DFT results

Crystal & Symmetry & Method & Remark & Result \\
\hline
Mg$_2$LaCo$_9$ & R-3m, no. 166 & PET-OMat-S (machine-learned potential) & doubtful: the cell is unstable against strain in DFT & elastic constant C44 42.88 GPa; Poisson's ratio (Hill average) 0.340 \\
LiScPdGe & F-43m, no. 216 & WC & - & elastic constant C44 87.65 GPa; Poisson's ratio (Hill average) 0.288 \\
KAgC$_2$ & P4/mmm, no. 123 & GGA-PBEsol & - & elastic constant C44 2.37 GPa; Poisson's ratio (Hill average) 0.289 \\
TlCoBiCl$_6$ & P312, no. 149 & GGA-PBEsol & - & elastic constant C44 8.30 GPa; largest spin moment on one atom 2.479 μB; Poisson's ratio (Hill average) 0.342; longitudinal speed of sound in a polycrystal 2.605 km/s; transverse speed of sound in a polycrystal 1.278 km/s; elastic Debye temperature 138.6 K \\
Nb$_3$Ru$_3$GeSi$_2$ & P-62m, no. 189 & PET-MAD-S 1.6 (machine-learned potential) & - & elastic constant C44 79.86 GPa; highest zone-centre vibration of the computed cell 396.6 cm⁻¹; Poisson's ratio (Hill average) 0.323; longitudinal speed of sound in a polycrystal 6.043 km/s; transverse speed of sound in a polycrystal 3.088 km/s; elastic Debye temperature 418.0 K \\
Ca$_4$Pt$_3$ & R-3m, no. 166 & MACE-MPA-0 (machine-learned potential) & - & elastic constant C44 29.81 GPa; Poisson's ratio (Hill average) 0.296; longitudinal speed of sound in a polycrystal 3.557 km/s; transverse speed of sound in a polycrystal 1.915 km/s; elastic Debye temperature 220.1 K \\
ScNbSi & I4/mmm, no. 139 & SevenNet-0 (machine-learned potential) & - & elastic constant C44 45.94 GPa; Poisson's ratio (Hill average) 0.393; longitudinal speed of sound in a polycrystal 5.758 km/s; transverse speed of sound in a polycrystal 2.422 km/s; elastic Debye temperature 307.7 K \\
CaZn$_4$Al$_2$ & I4/mmm, no. 139 & MACE-MPA-0 (machine-learned potential) & - & elastic constant C44 17.66 GPa; Poisson's ratio (Hill average) 0.359; longitudinal speed of sound in a polycrystal 3.971 km/s; transverse speed of sound in a polycrystal 1.862 km/s; elastic Debye temperature 240.3 K \\